Simulation summary

* LiGa(NH2)4 (P21, no. 4): r2SCAN+rVV10 ΔE_hull 6 meV per atom, cohesive energy per atom 3.52 eV per atom, density 1.97 g/cm3
* AgZnAlF6 (P-31c), at 300 K: r²SCAN percentage ratio of third-order to harmonic forces under classical thermal sampling 19, percentage contribution of four-phonon processes to the scattering of heat-carrying phonons 16, tunnelling contribution as a percentage of thermal conductivity 21
* ilmenite-type MgMnO3: r2SCAN+U and HSE06 optical permittivity ε_opt 4.97, vibrational part of the static dielectric constant 6.88, index of refraction (n) 2.23, birefringence magnitude 0.328, reflectance in the transparent region below the gap 0.145, electronic polarisability 6.57 Å³ per formula unit
* Nd3MnGaS7 (P63, no. 173): r2SCAN and HSE06 static dielectric constant ε0 16.6
* In2Se2S (C2/m, no. 12): r2SCAN+rVV10 wavenumber shift per unit pressure of the highest-lying mode -6.1 cm-1/GPa, Grueneisen coefficient of the highest-lying vibrational mode -0.36, smallest Gruneisen parameter of phonon modes at 50 cm-1 and above -1.0, B 19 GPa
* 1M-K3Co(CN)6: r²SCAN frequency of the highest polar LO mode 2178 1/cm
* C7H7MgNO6 (C2/c, no. 15), p-type transport: r2SCAN + spin-orbit coupling (remark: The holes are so heavy that they may hop rather than move in bands, which the calculation assumes) (PF/τ)_max (300 K) 7.9 ×10¹⁰ W/(m K² s), (PF/τ)_max (600 K) 8.1 ×10¹⁰ W/(m K² s), (PF/τ)_max (900 K) 7.1 ×10¹⁰ W/(m K² s)
* Eu2GeSe4 (P21): r2SCAN+rVV10 Ge–Se nearest-neighbor distance 2.36 angstrom, Eu–Se nearest-neighbor distance 3.07 angstrom